Computed values

the reaction RuH₂* + H* → RuH* + H₂* on the Ru(0001) surface was studied in r2SCAN+rVV10//rev-vdW-DF2 (remark: this method puts whole depositions too far uphill), where its reaction energy (each species adsorbed separately) equals 0.62 eV. The reaction In(CH3)3(g) → In(CH3)2* + CH3* (dissociative adsorption) at two atoms of one trimer (bare As and bare As) on bare (111)B face of GaAs reconstructed with 2×2 periodicity (1.66 nm² simulation cell) was studied in RPBE//r2SCAN+rVV10 (remark: not checked against measurements; other bonds change too), where its reaction energy (from the separated reactants to the product) equals 1.11 eV. The reaction O-H* + HfI4 → O-HfI3* + HI at a full inhibitor layer of acetic acid (bound by AcOH + OH* → C2H3O2* + H2O; 3.4 per nm²), less one molecule per cell, on a-SiO₂ with an OH site density of 4.1 sites/nm² (1.45 nm² periodic slab model) was studied in optB88-vdW//r2SCAN+rVV10 (remark: not checked against measurements; one patch of a glass that a learned potential made; the slab has a lower form), where its reaction energy (from the separated reactants to the adsorbed products) equals -1.26 eV. Within optB88-vdW//r2SCAN+rVV10, the reaction O-H* + MoCl5 → O-MoCl4* + HCl at a full inhibitor layer of acetic acid (bound by AcOH + OH* → C2H3O2* + H2O; 5.4 per nm²) on amorphous Al2O3 with 7.2 OH per nm² (1.11 nm² cell) (remark: not checked against measurements; a product has no bond to the surface, and might desorb; a surface atom is drawn up, over an unknown barrier; one patch of a glass that a learned potential made; other bonds change too; the reference layer relaxed to a lower form; the slab has a lower form) is found to have a reaction energy (from the separated reactants to the adsorbed products) of 0.58 eV and a reaction energy (from the separated reactants to the separated products) of 0.90 eV. Within rev-vdW-DF2//r2SCAN+rVV10, the reaction HfCp(OMe)3 → C8H13HfO3* + H* (by C-H scission; HfCp(OMe)3 = (cyclopentadienyl)trimethoxohafnium) on bare Cu(111) (0.88 nm² cell) (remark: not checked against measurements) is found to have a reaction energy (from the separated reactants to the adsorbed products, with the surface annealed) of -0.50 eV. Within rev-vdW-DF2, SiHF* dissociation to SiH* + F* at the (211) surface of rhodium (remark: not checked against measurements) is found to have a reaction energy (each species adsorbed separately) of 0.18 eV. The reaction H* + Br* → HBr(g) (recombinative desorption) at the two atoms of one dimer (Si-H and Ge-Br) on clean Si(001)-(2×1) apart from the reaction site (2.36 nm² simulation cell) was studied in RPBE//r2SCAN+rVV10 (remark: not checked against measurements), where its reaction energy (to the separated products) equals 1.84 eV. The reaction [C2H5O]* + Mo(CO)6 → [C2H5O]Mo(CO)5* + CO at a full inhibitor layer of ethanol (bound by EtOH → C2H5O* + ½ H2; 5.9 per nm²) on bare Mo(110) (1.54 nm² cell) was studied in r2SCAN+rVV10 (remark: not checked against measurements; the separated products may be too high), where its reaction energy (from the separated reactants to the separated products) equals -1.04 eV. the dissociation of Ir(CH₃C(CH₂)CH₃)(CO)₃* into Ir(CO)₃* and CH₃C(CH₂)CH₃* on Al/Ir-terminated IrAl(110) was studied in rev-vdW-DF2 (remark: this method puts whole depositions too far uphill), where its reaction energy (each species adsorbed separately) equals -0.53 eV. the reaction cyclo[C(CH2CH3)CH2CH2CHCH]* → EtCpH* + H* on Ir(111) (EtCpH: 1-ethylcyclopentadiene) was studied in rev-vdW-DF2 (remark: not checked against measurements), where its reaction energy (each species adsorbed separately) equals -0.52 eV. Ti(CH₃)Cl₃* + H* → TiCl₃* + CH₄* on the Si-terminated C49-TiSi₂(021) surface (lattice parameters a < c < b) was studied in optB88-vdW//rev-vdW-DF2 (remark: this method puts whole depositions too far uphill; the surface itself rearranges), where its reaction energy (each species adsorbed separately) equals -1.42 eV. Within RPBE//rev-vdW-DF2, Ta(NH₂)I₂* + H* → Ta(NH₂)I* + HI* on the N-terminated ε-TaN(101̄1) surface (remark: this method puts whole depositions too far uphill) is found to have a reaction energy (each species adsorbed separately) of 1.87 eV.